Computed values

Formula  Space group  experiment  Theory  Result
Cu₂SnAl₃  Fmm2  -  r2SCAN  calculated density 5.710 g/cm³; mean distance to the closest neighbouring atom 2.581 angstrom; a 5.061 angstrom; b-axis length 8.773 angstrom; c-axis length 8.562 angstrom; average nearest-neighbor distance around Al (CN = 15) 3.003 angstrom
ZrSc₄Al  P4/mmm  -  r2SCAN  calculated density 3.624 g/cm³; mean distance to the closest neighbouring atom 3.076 angstrom; a 3.218 angstrom; c-axis length 13.19 angstrom; average distance from the Al site to its 12 nearest neighbors 3.038 angstrom
SnNi₆Ta  P4/mmm  -  r2SCAN  calculated density 11.02 g/cm³; mean distance to the closest neighbouring atom 2.555 angstrom; a 3.666 angstrom; c-axis length 7.310 angstrom; average distance from the Ni site to its 12 nearest neighbors 2.590 angstrom
ThMgI₄Br₂  C2/m  -  r2SCAN+D3(BJ)  calculated density 4.723 g/cm³; mean distance to the closest neighbouring atom 2.839 angstrom; a 7.015 angstrom; b-axis length 12.86 angstrom; c-axis length 7.220 angstrom; angle between the a and c axes of the conventional cell 93.97 degrees
MnCaBrCl₅  P1  -  r2SCAN+rVV10  calculated density 2.769 g/cm³; mean distance to the closest neighbouring atom 2.355 angstrom; a 6.108 angstrom; b-axis length 6.475 angstrom; c-axis length 6.560 angstrom; avg. NN distance (Cl) 2.286 angstrom
LaAsO4  I41/amd  -  r2SCAN  calculated density 5.130 g/cm³; mean distance to the closest neighbouring atom 1.820 angstrom; a 7.401 angstrom; c-axis length 6.567 angstrom; average distance from the La site to its 8 nearest neighbors 2.514 angstrom
C2Si3  Imm2  -  r2SCAN  calculated density 3.033 g/cm³; mean distance to the closest neighbouring atom 1.937 angstrom; a 2.968 angstrom; b-axis length 3.087 angstrom; c-axis length 25.88 angstrom; average distance from the C site to its 4 nearest neighbors 1.843 angstrom
WNa₃O₃F₃  R3  -  PBEsol  calculated density 4.444 g/cm³; mean distance to the closest neighbouring atom 2.031 angstrom; a 5.616 angstrom; c-axis length 14.68 angstrom; average distance from the Na site to its 6 nearest neighbors 2.361 angstrom
Ru2Rh4InGa5  I4/mmm  -  r2SCAN  calculated density 10.65 g/cm³; mean distance to the closest neighbouring atom 2.613 angstrom; a 4.298 angstrom; c-axis length 18.17 angstrom; average nearest-neighbor distance around Ga (CN = 8) 2.621 angstrom; average nearest-neighbor distance around In (CN = 8) 2.672 angstrom
Hg₄Se₂STe  Pm  -  PBEsol  calculated density 7.936 g/cm³; mean distance to the closest neighbouring atom 2.614 angstrom; a 7.137 angstrom; b-axis length 4.352 angstrom; c-axis length 7.545 angstrom; angle between the a and c axes of the conventional cell 90.01 degrees
Sc2MgSi2  P4/mbm  -  r2SCAN  calculated density 3.037 g/cm³; mean distance to the closest neighbouring atom 2.600 angstrom; a 6.887 angstrom; c-axis length 3.929 angstrom; average distance from the Mg site to its 4 nearest neighbors 2.743 angstrom
germanium(IV) selenide  P4₁2₁2  GeSe2 (amorphous): density = 4.22 g/cm³  HSE06  calculated density 4.498 g/cm³; mean distance to the closest neighbouring atom 2.350 angstrom; a 6.247 angstrom; c-axis length 8.725 angstrom; average distance from the Se site to its 2 nearest neighbors 2.375 angstrom
ScNaTe₂  R-3m  -  r2SCAN  calculated density 4.631 g/cm³; mean distance to the closest neighbouring atom 3.016 angstrom; a 4.236 angstrom; c-axis length 22.37 angstrom; average distance from the Sc site to its 6 nearest neighbors 2.952 angstrom
Zn₅CaP₄  P-3m1  -  r2SCAN  calculated density 4.578 g/cm³; mean distance to the closest neighbouring atom 2.491 angstrom; a 3.946 angstrom; c-axis length 13.20 angstrom; average Zn-site bond length (first coordination sphere) 2.515 angstrom
Sr3Be3SbAs2H3  R3  -  r2SCAN  calculated density 4.517 g/cm³; mean distance to the closest neighbouring atom 1.932 angstrom; a 7.063 angstrom; c-axis length 14.41 angstrom; average nearest-neighbor distance around As (CN = 3) 2.352 angstrom; average nearest-neighbor distance around Sb (CN = 3) 2.537 angstrom
Ge₄P₅N₃  R3  -  PBEsol  calculated density 4.854 g/cm³; mean distance to the closest neighbouring atom 1.939 angstrom; a 7.852 angstrom; c-axis length 9.369 angstrom; avg. NN distance (N) 1.725 angstrom; avg. NN distance (P) 1.877 angstrom
Ni₂TiLa  Amm2  -  r2SCAN  calculated density 6.975 g/cm³; mean distance to the closest neighbouring atom 2.526 angstrom; a 4.223 angstrom; b-axis length 3.344 angstrom; c-axis length 10.26 angstrom; average distance from the Ti site to its 7 nearest neighbors 2.724 angstrom
Cu2InBSe4  I-4  -  r2SCAN  calculated density 5.733 g/cm³; mean distance to the closest neighbouring atom 2.241 angstrom; a 5.513 angstrom; c-axis length 10.84 angstrom; average distance from the In site to its 4 nearest neighbors 2.595 angstrom
AlHg₂CuTeS₃  P1  -  r2SCAN  calculated density 6.198 g/cm³; mean distance to the closest neighbouring atom 2.390 angstrom; a 5.810 angstrom; b-axis length 5.849 angstrom; c-axis length 6.914 angstrom; average distance from the Al site to its 4 nearest neighbors 2.360 angstrom
LiKSe  P-6m2  -  r2SCAN  calculated density 2.668 g/cm³; mean distance to the closest neighbouring atom 2.825 angstrom; a 4.344 angstrom; c-axis length 4.762 angstrom; average distance from the Se site to its 3 nearest neighbors 2.508 angstrom
Sn₃PbSe₄  Cmmm  -  r2SCAN  calculated density 6.578 g/cm³; mean distance to the closest neighbouring atom 3.011 angstrom; a 8.552 angstrom; b-axis length 12.12 angstrom; c-axis length 4.281 angstrom; average nearest-neighbor distance around Se (CN = 6) 3.027 angstrom
Tl₂TeCl₂Br₄  I4/m  -  PBEsol  calculated density 5.531 g/cm³; mean distance to the closest neighbouring atom 2.796 angstrom; a 7.283 angstrom; c-axis length 10.49 angstrom; average distance from the Tl site to its 12 nearest neighbors 3.676 angstrom
Fe₈Co  I4/mmm  -  r2SCAN  calculated density 9.408 g/cm³; mean distance to the closest neighbouring atom 2.401 angstrom; a 7.231 angstrom; c-axis length 3.414 angstrom; average distance from the Fe site to its 12 nearest neighbors 2.411 angstrom
KNaIn2I2Br2  P2/m  -  HSE06  calculated density 3.777 g/cm³; mean distance to the closest neighbouring atom 3.321 angstrom; a 8.336 angstrom; b-axis length 4.709 angstrom; c-axis length 8.424 angstrom; angle between the a and c axes of the conventional cell 110.3 degrees